Calculated properties

When the gas-phase reaction cyclo[CH2CH2CH2CH2CH2CH2CHCH] → cyclo[CH2CH2CH2CHCH2CH2CHCH] + H is calculated with r2SCAN-D4//PBE0-D3(BJ) (remark: not checked against measurements), the reaction enthalpy at 298 K is 359.7 kJ/mol.
We ran ωB97M(2)//PBE0-D3(BJ) on the gas-phase reaction ZnH(tBu) → Zn + isobutane (remark: not checked against measurements) and found that its reaction enthalpy at 298 K is -55.7 kJ/mol.
When the gas-phase reaction Al(dmap)I2 → Al(CH3N(CH2)CH3)I2 + CH3CHO (dmap: 1-dimethylamino-2-propoxide) is calculated with PBE0-D3(BJ) (remark: not checked against measurements), the reaction enthalpy at 298 K is 269.0 kJ/mol and the reaction entropy at 298 K and 1 bar is 205 J/(mol K).
We ran PBE0-D3(BJ) on the gas-phase reaction SiH3N(C(CH3)(NCH3))(CH3) → SiH3NC(CH3)(NCH3) + CH3 (remark: not checked against measurements; a species has a lower, rearranged form) and found that its reaction enthalpy at 298 K is 338.2 kJ/mol and its reaction entropy at 298 K and 1 bar is 180 J/(mol K).
We ran r2SCAN-D4//ωB97X-D3(BJ) on the gas-phase reaction SiCl3(CH2CH2CH3) + Si(OSiH3)3 → SiCl2(CH2CH2CH3) + SiCl(OSiH3)3 (second reactant: a molecular model of an E′ centre, which is a threefold Si with an unpaired electron; surface modeled: silica) (remark: not checked against measurements) and found that its reaction enthalpy at 298 K is -29.4 kJ/mol.
When the gas-phase reaction MoOCl4 + B(OH)(OSiH3)2 → Mo(OB(OSiH3)2)(OH)Cl4 (second reactant: a molecular model of boron's hydroxyl; surface modeled: silica) is calculated with PBE0-D3(BJ)//ωB97X-D3(BJ) (remark: not checked against measurements), the reaction enthalpy at 298 K is 57.0 kJ/mol.
When the gas-phase reaction YI3 + H2O → YI2(OH) + HI is calculated with ωB97M-V//PBE0-D3(BJ) (remark: not checked against measurements), the reaction enthalpy at 298 K is 18.8 kJ/mol, the Gibbs energy of reaction at 298 K and 1 bar is 15 kJ/mol, the Gibbs energy of reaction at 500 K and 1 bar is 12 kJ/mol and the Gibbs energy of reaction at 700 K and 1 bar is 7 kJ/mol.
When the gas-phase reaction Ta(N(CH3)2)5 → Ta(N(CH3)2)4 + N(CH3)2 is calculated with r2SCAN-D4//PBE0-D3(BJ) (remark: not checked against measurements), the reaction enthalpy at 298 K is 273.4 kJ/mol.
When the gas-phase reaction Zn(C2H5)Cl → Zn(C2H5) + Cl is calculated with optB88-vdW//PBE0-D3(BJ) (remark: not checked against measurements), the reaction enthalpy at 298 K is 428.1 kJ/mol.
When the gas-phase reaction SiH2(NEt2)2 → Si(NEt2)2 + H2 is calculated with r2SCAN-D4//PBE0-D3(BJ), the reaction enthalpy at 298 K is 143.9 kJ/mol.
We ran CCSD(T)//ωB97X-D3(BJ) on the gas-phase reaction of RhCl(CO)2 with CH4 giving the oxidative-addition product RhH(CH3)Cl(CO)2 (remark: the same calculation in ωB97M-V missed its lab check on transition metals' reaction enthalpies) and found that its reaction enthalpy at 298 K is 44.7 kJ/mol.
When the gas-phase silylation Cu(dmap)2 + SiH4 → Cu(SiH3)(dmap) + Hdmap (Hdmap: 1-dimethylamino-2-propanol, dmap: 1-dimethylamino-2-propoxide) is calculated with r2SCAN-D4//ωB97X-D3(BJ) (remark: not checked against measurements), the reaction enthalpy at 298 K is 109.5 kJ/mol.